Calculated properties

| Compound | Case | Method | Remark | Base-10 logarithm of the reverse rate coefficient in s⁻¹ at 250 °C |
|---|---|---|---|---|
| clean (110) surface of molybdenum | reaction C2H5S* → C2H5* + S* at a full inhibitor layer of ethanethiol (bound by EtSH → C2H5S* + ½ H2; 5.9 per nm²), 1.54 nm² periodic slab model | transition-state theory on r²SCAN+rVV10 | this method missed its lab check on layers' densities and losses; the products may lie far above their lowest places | 8.9 |